First-principles data

According to DFT-r2SCAN, cubic In2Na3 (I2_13) has a bulk modulus of 14 GPa.